At the PET-MAD-S 1.6+D3(BJ) (machine-learned potential) level, Ba6S5 (space group C2/m) shows a volume per atom of 35.0 Å3/atom.
According to DFT-HSE06, NiPSe (space group Pmn21) has a volume per atom of 15.6 Å3/atom.
According to DFT-PBEsol, LuOsH6 (space group R-3m) has a volume per atom of 7.7 Å3/atom.
According to DFT (LDA), Mg2Hg2Se3Te (space group P3m1) (+1% biaxial strain in the (0001) plane) has a volume per atom of 29.0 Å3/atom.
At the MS0 level, chalcopyrite ZnSiP2 shows a volume per atom of 18.9 Å3/atom.
At the DFT-r2SCAN level, BaSr2Cu6Ga3 (space group C2/m) shows a volume per atom of 21.3 Å3/atom.
At the MACE-MPA-0 (machine-learned potential) level, TlCdInBr6 (space group P312) shows a volume per atom of 37.2 Å3/atom.
According to DFT-r2SCAN, CaPtNiSi2 (space group I-4m2) has a volume per atom of 16.3 Å3/atom.
According to r2SCAN+SOC, K2NaGaI4 (space group P2/m) has a volume per atom of 39.8 Å3/atom.
At the DFT-PBEsol level, In2BiSb (space group P-4m2) shows a volume per atom of 36.2 Å3/atom.
At the AM05 level, Mg4HgSe2Te3 (space group Imm2) shows a volume per atom of 31.3 Å3/atom.
At the DFT-r2SCAN level, CaZnCl4 (space group I41/a) shows a volume per atom of 23.4 Å3/atom.